Crystal  System  Method  Remark  log10 of the forward rate constant in s⁻¹ at 200 °C  log10 of the forward rate constant in s⁻¹ at 300 °C  log10 of the forward rate constant in s⁻¹ at 400 °C  log10 of the reverse rate coefficient in s⁻¹ per surface site at 300 °C, for unit coverages of the reacting species
the reaction CN* → C* + N* on Mo(110)  -  harmonic transition-state theory on r²SCAN+rVV10//rev-vdW-DF2  the same calculation in rev-vdW-DF2 missed its lab check on barriers  -2.5  0.3  2.2  -5.2
transfer of one hydrogen atom from CH3OH* to the surface, leaving CH2OH*, on Ru(0001) initially covered with 1.3 EtCp groups/nm²  1.59 nm² cell  harmonic transition-state theory on RPBE//rev-vdW-DF2  -  2.2  3.9  5.1  7.7